First-principles data

Crystal  Space group  Method  Mean distance from Sn to its nearest neighbour [Å]  Mean distance from In to its nearest neighbour [Å]
monoclinic Sr2Ni2In5Sn  C2  DFT (r2SCAN)  2.538  2.550